First-principles data

Within r2SCAN+DMFT at 600 K with a fixed double counting, paramagnetic, from the conductivity under 0.5 eV, cubic Fe2CrAl in #216 (double counting: fixed, bands: r2scan, kelvin: 600, wavelength: 5000) is found to have a plasma energy of the conductivity under 0.5 eV by DMFT of 3.44 eV.
Within Boltzmann equation in PBEsol, rhombohedral Mg2Sc3CrS8 in #166 (temperature: 300) is found to have a mean width of the phonons, as a share of their frequency, at 300 K by the Boltzmann equation in PBEsol of 1.35 % and a share of the lattice thermal conductivity that is tunnelling between modes at 300 K by the Boltzmann equation in PBEsol of 3.70 %.